| formula | system | theory | remark | enthalpy at 298 K with respect to the infinitely separated reactants [kJ/mol] |
|---|---|---|---|---|
| entrance-channel complex of the protolysis Ti(CH3)Cl3(g) + (CH3)3CNH2(g) → Ti((CH3)3CNH)Cl3(g) + CH4(g) | total electron spin 0 | r²SCAN-D4//ωB97X-D3(BJ) | not checked against measurements | -53.7 |
| reactant complex of the gas-phase ligand exchange Rh(hfac)(CO)2 + AlH(CH3)2 → RhH(CO)2 + Al(hfac)(CH3)2 | singlet; hfac: hexafluoroacetylacetonate | PW6B95-D3(BJ)//ωB97X-D3(BJ) | not checked against measurements | -84.6 |
| pre-reaction complex of the gas-phase protolysis Ta(CH3)3Cl2 + CH3CH2OH → Ta(CH3CH2O)(CH3)3Cl + HCl | total electron spin 0 | r²SCAN-D4//ωB97X-D3(BJ) | not checked against measurements | -31.2 |
| pre-reaction complex of the gas-phase protolysis Ta(NH2)3F2 + NH3 → Ta(NH2)4F + HF | total electron spin 0 | PW6B95-D3(BJ)//ωB97X-D3(BJ) | not checked against measurements | -59.9 |
| the product complex of the gas-phase protolysis Ru(Me-amd)2(CO)2 + (CH3)2NNH2 → Ru(CH3N(CH3)NH)(Me-amd)(CO)2 + HMe-amd | singlet; HMe-amd: N,N'-dimethylacetamidine, Me-amd: N,N'-dimethylacetamidinate | PBE0-D3(BJ)//ωB97X-D3(BJ) | not checked against measurements | -29.5 |
| the reactant complex of the gas-phase ligand exchange Ir(EtCp)(cod) + AlCl3 → Ir(cod)Cl + Al(EtCp)Cl2 | singlet; cod: 1,5-cyclooctadiene | PW6B95-D3(BJ)//ωB97X-D3(BJ) | not checked against measurements | -73.7 |
| ligand-exchange intermediate for Nb(CH3O)5(g) + AlCl3(g) → Nb(CH3O)4Cl(g) + Al(CH3O)Cl2(g) | S = 0, new bonds formed and old bonds not yet broken | PW6B95-D3(BJ)//ωB97X-D3(BJ) | not checked against measurements | -213.7 |
| pre-reaction complex of the gas-phase ligand exchange ZnCl2 + SiH2I2 → ZnClI + SiH2ClI | total electron spin 0 | ωB97M-V//ωB97X-D3(BJ) | not checked against measurements | -28.2 |
| the reactant complex of the gas-phase abstraction Ru(Me-amd)2(CO)2 + CH3 → Ru(CH3NC(CH3)NCH2)(Me-amd)(CO)2 + CH4 | doublet; Me-amd: N,N'-dimethylacetamidinate | PW6B95-D3(BJ)//ωB97X-D3(BJ) | not checked against measurements | -5.2 |
| intermediate of the gas-phase ligand exchange Ir(acac)(cod) + AlI3 → Ir(cod)I + Al(acac)I2 | singlet, with both the old and the new bonds; acac: acetylacetonate, cod: 1,5-cyclooctadiene | r²SCAN-D4//ωB97X-D3(BJ) | not checked against measurements | -126.1 |
| product complex formed when WBr5 is protonolyzed by HN(CH3)2 in the gas phase to W(N(CH3)2)Br4 and HBr | spin doublet | PW6B95-D3(BJ)//ωB97X-D3(BJ) | not checked against measurements; strong spin-orbit coupling is left out | -20.8 |
| pre-reaction complex of the gas-phase protolysis HfI4 + CH3SH → Hf(CH3S)I3 + HI | total electron spin 0 | PW6B95-D3(BJ)//ωB97X-D3(BJ) | not checked against measurements | -59.5 |